Ni₉Li₄O₁₁ (R3̄m) / r2SCAN+U+rVV10 (remark: the magnetic order is undecided) / magnetic moment per atom 0.08 Bohr magnetons per atom